crystal	method	remark	barrier height for holes going from the film to the substrate [eV]	barrier height for electrons going from the substrate to the film [eV]
rhombohedral Bi<sub>2</sub>Se<sub>3</sub>(0001) with a tetragonal BaMoO<sub>4</sub>(101) overlayer, lattice match 2	r²SCAN+rVV10 with HSE06 band edges	-	-1.08	4.23
cubic GaAs(110) with a rock-salt KH(110) overlayer, lattice match 2	r²SCAN+rVV10 with HSE06 band edges	-	-2.67	0.527
I-42d CuAlTe2(110) on F-43m InP(110)	r²SCAN+rVV10 with HSE06 band edges	-	0.415	1.14
rhombohedral RbErO<sub>2</sub>(10-14) with a monoclinic As<sub>2</sub>Te<sub>3</sub>(201) overlayer	r²SCAN+rVV10 with HSE06 band edges	4f levels left out	1.04	-3.39
Pmc21 InGaN2(100) [wurtzite (11-20)] on P-4m2 InGaP2(001) [zincblende (100)]	r²SCAN+rVV10 with HSE06 band edges	-	-0.320	-0.506
half-Heusler YNiSb(110) with a cubic La<sub>2</sub>Hf<sub>2</sub>O<sub>7</sub>(110) overlayer	r²SCAN+rVV10 with HSE06 band edges	-	-3.92	1.58
cubic ZnS(100)/tetragonal Cu2ZnGeS4(001)	r²SCAN+rVV10 with HSE06 band edges	-	-0.0977	1.64
rhombohedral Sb<sub>2</sub>Te<sub>2</sub>Se(0001) with a ferroelectric orthorhombic HfO<sub>2</sub>(100) overlayer	r²SCAN+rVV10 with HSE06 band edges	-	-3.26	2.57
R-3m KYS2(10-14) on F-43m ZnSe(110)	r²SCAN+rVV10 with HSE06 band edges	-	-0.540	0.370
cubic NaBr(110) with a perovskite GdGaO<sub>3</sub>(100) overlayer	r²SCAN+rVV10 with HSE06 band edges	4f levels left out	-1.11	-0.622
cubic Ar(100) with a rhombohedral Ba<sub>2</sub>NF(10-14) overlayer	r²SCAN+rVV10 with HSE06 band edges	-	8.26	-0.313
Pbcn Rh2S3(100) on P4/nmm PrSF(001)	r²SCAN+rVV10 with HSE06 band edges	4f levels left out	1.58	0.646
trigonal La<sub>2</sub>O<sub>3</sub>(0001) with a hexagonal AlN(10-10) overlayer, lattice match 2	r²SCAN+rVV10 with HSE06 band edges	-	0.596	0.966
F-43m SiC(110) on Pnma YScO3(100)	r²SCAN+rVV10 with HSE06 band edges	-	2.69	-1.39
monoclinic TaON(100) with an orthorhombic AlInN<sub>2</sub>(010) [wurtzite (10-10)] overlayer	r²SCAN+rVV10 with HSE06 band edges	-	1.14	0.580
rhombohedral BaTiO<sub>3</sub>(11-20) with a rhombohedral SrCN<sub>2</sub>(01-12) overlayer	r²SCAN+rVV10 with HSE06 band edges	-	0.767	1.51